Computed values

## Li4IrO4 [I4/m, No. 87]
r2SCAN results
largest local moment: 1.27 μ_B
magnetization: 0.00 T
energy by which FM order is favored over the best competing order: -9 meV per magnetic atom

## MnCrAsO6 [P42nm]
r²SCAN+U results
density: 5.45 g/cm3

## P2Te2O9 [Cc]
r2SCAN results
net spin moment: 0.00 μB/atom

## GdPaAs2 [P4/mmm, No. 123]
r2SCAN results
volume: 24.6 Å^3/atom

## Mg2B2O5 [P-1]
DD-r²SCANH results
Eg^dir − Eg (DD-r2SCANH): 0.10 eV

## CdMn2O8 [P-3m1, No. 164]
r²SCAN+rVV10 results
net spin moment: 0.00 μB/atom

## yttrium hydroxide [P63/m, No. 176]
PBE results
density: 3.74 g/cm3
ΔE vs. competing phases: 23 meV/atom
crystal binding energy relative to isolated atoms: 4.85 eV/atom
lab value: density = 3.81 g/cm³ (hexagonal)

## Cs2Ba2Sr2W2O11 [P1, No. 1]
PBEsol results
density: 6.51 g/cm3

## VMoCo2 [Fm-3m, No. 225]
r2SCAN results
volume: 12.8 Å^3/atom

## Mg3ZnS3Br2 [R3m], no spin
r²SCAN+rVV10 results
E_f: -1.45 eV/atom

## K2NaCoCl6 [C2/m, No. 12]
HSE06 results
theoretical band gap: 3.43 eV

## BaAg4Cd [P-6m2, No. 187]
r2SCAN results
density: 8.04 g/cm3
ΔE vs. competing phases: 10 meV/atom
crystal binding energy relative to isolated atoms: 2.62 eV/atom
total DOS at the Fermi energy: 0.38 per eV per atom

## La2Ti2Ta2N5 [R-3m, No. 166]
r2SCAN results
E_f: -1.44 eV/atom

## NaB4CN3 [Cmcm, No. 63]
r2SCAN results
bulk modulus B: 101 GPa

## Eu3Bi2S6 [C2/m]
r²SCAN+rVV10 results
E_f: -1.54 eV/atom

## KLaPt2S6 [C2/m, No. 12]
r2SCAN results
density: 4.64 g/cm3
crystal binding energy relative to isolated atoms: 4.43 eV/atom

## MnF3 [P6322]
r2SCAN results
theoretical band gap: 0.00 eV

## NbMoB [Cmcm]
r2SCAN results
E_f: -0.56 eV/atom

## Li3Fe5Mo2O10 [P-1, No. 2]
r²SCAN+U results
volume: 10.0 Å^3/atom

## KCuH2 [I4/mcm, No. 140]
r2SCAN results
E_f: -0.07 eV/atom

## PbCdSe2 [R-3m, No. 166]
r²SCAN+rVV10 results
volume: 25.7 Å^3/atom

## sodium hexabromoplatinate(IV) [Fm-3m, No. 225]
r²SCAN+rVV10 results
density: 4.66 g/cm3
ΔE vs. competing phases: 87 meV/atom
crystal binding energy relative to isolated atoms: 2.84 eV/atom

## PbSb2O6-type strontium metaantimonate
PET-OMAD, quasi-harmonic to first order (on a structure that the potential relaxed and DFT didn't) results
average linear thermal expansion coefficient at room temperature (machine-learning potential): 4.3 10⁻⁶/K
average linear CTE (300–1000 K, MLIP): 5.6 10⁻⁶/K
average Grüneisen parameter at room temperature from a machine-learning potential: 0.47
linear thermal expansion coefficient along the a axis at room temperature from a machine-learning potential: 4.6 10⁻⁶/K
linear thermal expansion coefficient along the b axis at room temperature from a machine-learned potential: 4.6 10⁻⁶/K
MLIP-predicted c-axis CTE at room temperature: 3.6 10⁻⁶/K

## Cd5Mn3I16 [C2, No. 5]
r²SCAN+rVV10 results
theoretical minimum direct band gap: 2.22 eV